Computed values

According to PBE0-D3(BJ)//ωB97X-D3(BJ), cleavage of the ZnI–Cl bond in gas-phase ZnClI (remark: not checked against measurements) has a bond dissociation energy at 0 K of 4.24 eV. According to r²SCAN on HSE06 geometries, F replacing O in zircon-type hafnium(IV) silicate (charge 0, spin 1/2, about Cs symmetry, nucleus: Hf with 8 O at 2.11 to 2.26 Å, 4.82 Å from the atom with the most spin) (remark: this charge is never the stable one; the isotropic part lacks core polarization) has an isotropic ¹⁷⁷Hf hyperfine coupling a of 18.0 MHz and an axial ¹⁷⁷Hf hyperfine coupling b (A∥ = a + 2b) of 1.14 MHz. At the binary-encounter-Bethe (BEB) theory on Hartree-Fock orbitals with an ωB97M-V threshold level, gaseous HfH(vinyl)3 (name: hydridotrivinylhafnium) (remark: not checked against measurements; Hartree-Fock's electronic state may differ from DFT's) shows a total electron-impact ionization cross section at 70 eV of 19.3 Å², a total electron-impact ionization cross section at 100 eV of 18.6 Å², a total electron-impact ionization cross section at 200 eV of 14.5 Å², a total electron-impact ionization cross section at 500 eV of 8.43 Å² and a total electron-impact ionization cross section at 1000 eV of 5.09 Å². At the r²SCAN with HSE06 band edges level, Pb replacing Zr in t-zirconium(IV) oxide (remark: spin-orbit coupling matters here, and is left out; the host's gap may be too narrow; the carriers probably lie mostly on the host's atoms) shows a transition level above valence band (0/-2) of 3.07 eV and a transition level below conduction band (0/-2) of 2.64 eV. At the DFT-r2SCAN level, an O atom (bonded to 4 In; 2.62 Å from the defect) at interstitial H (charge -1; as H on metal; nearest metals In at 1.9 Å, In at 2.0 Å, In at 2.8 Å, In at 2.8 Å and In at 3.1 Å) in In₂O₃ in the amorphous state (remark: not checked against measurements; a learned potential made the glass; usually not the lowest form at this charge; includes a lasting rearrangement of the glass; without the cell's charged background, about 0.2 eV higher per unit of positive charge; with the core hole its sign may differ) shows an initial-state O 1s binding-energy shift (relative to its element's mean in the defect-free film) of -0.36 eV and an initial-state O 1s binding-energy shift (relative to the same atom without the defect) of -0.29 eV. At the DFT-PBEsol level, Cd at a substitutional site in Mo (molybdenum) (remark: this method missed its lab check) shows a change in formation energy at a hydrostatic volume change of -1.5% of 73 meV, a change in formation energy at a hydrostatic volume change of +1.5% of -76 meV, a change in formation energy at -2% biaxial strain in the (110) plane of 108 meV, a change in formation energy at +2% biaxial strain in the (110) plane of -112 meV, a change in formation energy at -1% strain under uniaxial stress along [100] of 18 meV and a change in formation energy at +1% strain under uniaxial stress along [100] of -30 meV. At the rev-vdW-DF2 with spin-orbit coupling level, a parallel bilayer of ZrS2 on H-MoTe2 in AbA BcA stacking (stacking notation starts at the bottom, capitals mark anions, common in-plane lattice imposed on the layers) (remark: not checked against measurements; rough, as the gap is nearly or fully closed; a negative gap means that bands overlap) shows a calculated band gap of -0.12 eV. According to transition-state theory with Eckart tunneling on PW6B95-D3(BJ)//ωB97X-D3(BJ), the gas-phase reaction HfCl4 + Si(NH2)(OSiH3)3 → Hf(NH2)Cl3 + SiCl(OSiH3)3 (second reactant: a molecular model of an amino group on oxide; surface modeled: silicon oxynitride) (remark: not checked against measurements; the pair has a much lower bound form, so the molecule may stay on the site instead; another of the model's groups binds in the highest saddle, which may lie too low; overstated, as the saddle lies below the reactants) has a log10 of the rate constant in cm³ molecule⁻¹ s⁻¹ (100 °C, high-pressure limit) of -17.3, a log10 of the rate constant in cm³ molecule⁻¹ s⁻¹ (200 °C, high-pressure limit) of -17.4, a log10 of the rate constant in cm³ molecule⁻¹ s⁻¹ (300 °C, high-pressure limit) of -17.4 and a log10 of the rate constant in cm³ molecule⁻¹ s⁻¹ (400 °C, high-pressure limit) of -17.4. According to r²SCAN+rVV10 on rescaled rev-vdW-DF2 geometries, a single Ga_Si defect 4.5 Å beneath the Si-terminated IrSi(011) surface (crystal axes b, a, c in order of increasing length) (remark: the same calculation in rev-vdW-DF2 missed its lab check on pure metals) has a substitution energy (Ga taken from gaseous GaH3 minus 3/2 H2, Si returned to solid Si) of -0.61 eV. At the DFT-r2SCAN level, an In atom (bonded to 5 O; 3.95 Å from the defect) at interstitial H (charge -1; as H on metal; nearest metals In at 1.9 Å, In at 2.1 Å, In at 2.8 Å, In at 2.8 Å and Zn at 2.9 Å) in amorphous InGaZnO4 of low density (4.75 g/cm³) (remark: such values missed their lab check, which had only other elements; a learned potential made the glass; the structure isn't a minimum in HSE06; usually not the lowest form at this charge) shows a quadrupole coupling C_Q of ¹¹⁵In of 215 MHz and a field-gradient asymmetry η of 0.62. According to r²SCAN + a Boltzmann size-effect model, AlB₂ (aluminium diboride) (P6/mmm, no. 191) (monocrystalline with (101̄1) top facet, current flow in the plane of that facet and normal to [1̄21̄0], zero surface specularity) (remark: not checked against measurements; its bulk resistivity comes from a calculation that missed its lab check) has a square-wire resistivity at 295 K (5 nm wide) of 16.9 μΩ cm, a square-wire resistivity at 295 K (10 nm wide) of 10.7 μΩ cm and a square-wire resistivity at 295 K (20 nm wide) of 7.29 μΩ cm. At the LAK on r²SCAN geometries level, an In atom (with a share of the trapped electrons; neighbours O at 2.06, 2.11 and 2.17 Å; nearest metal In at 2.70 Å; 5.11 Å from the defect) at interstitial H (charge -1; as a hydroxyl; nearest metals In at 2.6 Å, In at 2.7 Å, Ga at 2.8 Å, In at 2.8 Å and In at 3.0 Å) in a-InGaO (In:Ga = 1:1) (remark: such values missed their lab check, which had only other elements; a learned potential made the glass; the structure isn't a minimum in HSE06; metals trap two of the electrons, and in HSE06 such forms are almost never as stable as charge +1; includes a lasting rearrangement of the glass) shows a quadrupole coupling C_Q of ¹¹⁵In of -347 MHz and a field-gradient asymmetry η of 0.79. According to LAK, LuPb₃ (Pm3̄m, no. 221) (r²SCAN geometry) has a ballistic conductance per area (across the (001) plane) of 0.766 ×10¹⁵ S/m², a ballistic conductance per area (across the (110) plane) of 0.747 ×10¹⁵ S/m² and a ballistic conductance per area (across the (111) plane) of 0.745 ×10¹⁵ S/m². According to ωB97X-D3(BJ), the gas-phase reaction HfCpCl3 + cyclo[CH2SiH2CH2SiH2] → Hf(CH2SiH2CH2SiH2(cyclo[CHCHCHCHCH]))Cl3 (second reactant: a molecular model of a carbosilane ring of two Si; surface modeled: a low-k organosilicate) (remark: the new group bends back onto the metal, which a surface may not allow) has a Hirshfeld charge on the Hf in the product of 0.63 e and a Hirshfeld charge on the Si at the reaction site in the product of 0.36 e. At the rev-vdW-DF2//r²SCAN+rVV10 level, the reaction HF(g) → HF(surface, split or whole) on initially clean α-MoO₃(010) surface after adsorption of 7.0 HF molecules per nm² (1.29 nm^2 surface supercell) (remark: not checked against measurements; a rebuilt layer, which a real surface needn't reach; the slab may be too thin) shows a mean reaction energy (from zero up to this coverage) of -0.49 eV and a mean reaction energy (from 5.4 per nm² up to this coverage) of -0.63 eV. According to r²SCAN on r²SCAN+rVV10 geometries, a C atom (bonded to 2 H, C and I) of intact adsorbed EtI on hydroxyl-covered monoclinic HfO₂(1̄11) with OH densities of 2.3 nm⁻² (terminal) and 2.3 nm⁻² (bridging) (areal coverage of 0.76 per square nanometer) has a Bader charge of C (ground state) of -0.14 e, a Bader charge of C (with the core hole, counting its charge) of -1.09 e and an adsorbate's gain of Bader electrons with the core hole (which overstates the charge transfer) of 0.16. At the ωB97M-V/SMD//B3LYP-D4 level, the aqueous cleavage of the Si-Ge bond of SiH(SiH3)2-GeH3 (a cluster model of SiGe) by OH⁻ (3 further explicit waters, etchant at 1 mol/L, an alternative to the lowest path found, direct path with no adduct) (remark: this method missed its lab check; ωB97M-V's barriers for Ge and SiGe are far above those from measured etch rates) shows a Gibbs energy barrier at 25 °C (largest rise from the reactants or any minimum reached first) of 62.5 kJ/mol. According to r²SCAN+rVV10, the band of the twist of CH2 bonded to C and N (the lower in wavenumber of 2 such; one mode per cell) at the reacting site after the step Hf(NEtMe)4 → Hf(NEtMe)3* + NEtMe* on Si₃N₄(0001) (β phase, clean surface) (supercell cross-section 1.5 nm²) (remark: the product may have lower forms) has a share of the named motion in the band of 69 %. According to DFT-r2SCAN, an O atom (bonded to 1 In, 1 Ga and 2 Zn; 2.36 Å from the defect) at an O vacancy (charge +2; the missing O was bonded to 3 In and 1 Zn; nearest metals In at 2.3 Å, In at 2.4 Å, In at 2.4 Å, Zn at 2.7 Å and Ga at 3.6 Å) in amorphous In-Ga-Zn oxide (In:Ga:Zn = 4:1:1) (remark: such values missed their lab check; a learned potential made the glass; includes a lasting rearrangement of the glass; the sign means little, as η is near 1) has a quadrupole coupling C_Q of ¹⁷O of 3.50 MHz and a field-gradient asymmetry η of 0.90. At the transition-state theory with Eckart tunneling on ωB97M-V//ωB97X-D3(BJ) level, the gas-phase reaction of RhCl(CO)₂ with H₂O giving the oxidative-addition product RhH(OH)Cl(CO)₂ (remark: this method missed its lab check on rates; may be far slower at low pressure) shows a log10 of the reaction probability per collision (100 °C, high-pressure limit) of -14.9, a log10 of the reaction probability per collision (200 °C, high-pressure limit) of -12.8, a log10 of the reaction probability per collision (300 °C, high-pressure limit) of -11.3 and a log10 of the reaction probability per collision (400 °C, high-pressure limit) of -10.3. At the DFT-HSE06 level, Co replacing B in hexagonal boron nitride shows a distance from the Co atom to its nearest neighbour, N (charge -2) of 1.89 Å and a displacement of the Co atom from the lattice site (charge -2) of 1.28 Å. According to scalar-relativistic LDA, a single gas-phase pair of neutral Si and Ta atoms (energies in the center-of-mass system, classical scattering by the repulsive branch of the lowest state identified) (remark: not checked against measurements) has a momentum-transfer cross section (at 100 eV) of 3.86 Å², a momentum-transfer cross section (at 300 eV) of 2.39 Å², a momentum-transfer cross section (at 1000 eV) of 1.23 Å² and a momentum-transfer cross section (at 3000 eV) of 0.629 Å². According to DD-r²SCAN, Cu on Si's site in 4H-SiC (P63mc) (on the hexagonal site of Si, net spin 3 μB at charge 0 and 2 μB at charge -1) (remark: such barriers missed their lab check, and real ones can be far lower) has a classical capture barrier from the configuration-coordinate curves (hole capture at charge -1) of 1.35 eV and a Marcus capture barrier (hole capture at charge -1) of 1.14 eV. At the r²SCAN+rVV10 level, the reaction HF(g) → HF(surface, split or whole) on fluorinated (110) face of rutile-phase SnO₂ with, per square nanometer, 4.7 terminal and 4.7 bridging fluorine atoms and an additional 1.6 adsorbed HF (1.29 nm^2 surface supercell) (remark: not checked against measurements; sensitive to the slab's thickness) shows a mean reaction energy (from zero up to this coverage) of -0.49 eV and a mean reaction energy (from 0.8 per nm² up to this coverage) of -0.49 eV. At the DFT-r2SCAN level, a freestanding 0.48 nm (111) film of Ta (elemental tantalum) (Im3̄m, no. 229) ([101̄] transport, 5 ML slab, 300 K) (remark: not checked against measurements; magnetic here, unlike the bulk, perhaps spuriously; functionals differ widely on its moments) shows a ballistic conductance per width (Fermi level shifted by -0.2 eV) of 3.57 G₀/nm, a ballistic conductance per width (Fermi level shifted by -0.1 eV) of 3.00 G₀/nm, a ballistic conductance per width (Fermi level shifted by +0.1 eV) of 4.01 G₀/nm and a ballistic conductance per width (Fermi level shifted by +0.2 eV) of 3.74 G₀/nm. At the r²SCAN+rVV10 level, a shorted capacitor of wurtzite AlN (0001) between CoSi2(110) electrodes (8 cation planes thick, fluorite-type CoSi2 strained to fit the film, abrupt single-domain model) (remark: this method missed its lab check; includes any change in the interface's bonding) shows a change in the electron barrier on polarization switching (pointing away from the electrode minus toward it) of -1.16 eV, a change in the electron barrier on polarization switching (pointing away from the electrode minus toward it, scaled to a thick film) of -1.11 eV and an effective screening length of -0.036 Å. According to RPBE on r²SCAN geometries, Ruᵢ diffusion in HfB₂ (hafnium diboride) (P6/mmm, no. 191) (remark: not checked against measurements; may not be converged with the cell's size) has a solution energy at the highest saddle (against bulk Ru) of 11.75 eV. At the transition-state theory on RPBE//r²SCAN+rVV10 level, the reaction GeH3* → GeH2* + H* (decomposition of an adsorbed fragment; the group's H moves to a surface Ge atom that is three or more bonds from its site, and its Ge atom bonds to a surface Ge atom that is two bonds from its site) at the two atoms of one dimer (Ge-GeH3 and Ge-H) on otherwise clean Si(001)-2×1, with its top layer of Ge (2.36 nm² cell) (remark: r2SCAN+rVV10 missed its lab check on barriers; a state with two lone dangling bonds may have a lower, spin-polarized form) shows a log10 of the rate constant of crossing the barrier in s⁻¹ (400 °C) of 2.6, a log10 of the rate constant of crossing the barrier in s⁻¹ (600 °C) of 4.7, a log10 of the rate constant of crossing the barrier in s⁻¹ (800 °C) of 6.1 and a log10 of the rate constant of crossing the barrier in s⁻¹ (1000 °C) of 7.0. At the r²SCAN with HSE06 band edges level, a N interstitial defect in rutile (titanium(IV) oxide) (dopant-favourable growth limit, μ_N − μ_N(elemental) = -1.03 eV) (remark: a lower state may be missing; not checked against measurements) shows a formation energy with Fermi level at valence band top (charge +3) of -0.24 eV, a formation energy with Fermi level at valence band top (charge +2) of 1.81 eV, a formation energy with Fermi level at valence band top (charge +1) of 3.88 eV, a formation energy with Fermi level at valence band top (charge 0) of 5.41 eV, a formation energy with Fermi level at valence band top (charge -1) of 7.05 eV and a formation energy with Fermi level at valence band top (charge -2) of 10.56 eV. According to a collision-limit estimate on CCSD(T)//PBE0-D3(BJ), the gas-phase reaction BMe2Et → BMe2 + Et (remark: not checked against measurements) has a log10 of an upper bound on the high-pressure rate constant in s⁻¹ (200 °C) of -25.9, a log10 of an upper bound on the high-pressure rate constant in s⁻¹ (300 °C) of -17.8 and a log10 of an upper bound on the high-pressure rate constant in s⁻¹ (400 °C) of -12.2. According to DFT-PBEsol, Si on Al's site in a stack of amorphous Al₂O₃ between Mo(110) electrodes (in amorphous Al₂O₃, 3.1 Å from the outermost electrode layer at interface 1, site with 4 O nearest neighbours, areal density 8.9×10¹³ cm⁻²) (remark: one site in one model) has a number of Bader electrons that the electrode gains from the defect of 0.34 and a Bader charge of the Si atom of 3.22 e. At the transition-state theory on rev-vdW-DF2//r²SCAN+rVV10 level, the reaction O-H* + HfCl4 → O-HfCl3* + HCl at a full inhibitor layer of (3-aminopropyl)triethoxysilane (bound by APTES + H* → SiC7H18NO2* + C2H6O; 1.4 per nm²) on amorphous SiO₂ film surface with an areal OH density of 4.1/nm² (surface cell area 1.45 nm², p = 10 Pa) (remark: not checked against measurements; from a constrained structure, not a true saddle; one patch of a glass that a learned potential made; the products lie above the transition state; the slab has a lower form; with estimated vibrations) shows a log10 of the net rate per site in s⁻¹, ignoring competing reactions (150 °C) of 4.1, a log10 of the net rate per site in s⁻¹, ignoring competing reactions (250 °C) of 3.8 and a log10 of the net rate per site in s⁻¹, ignoring competing reactions (350 °C) of 3.2.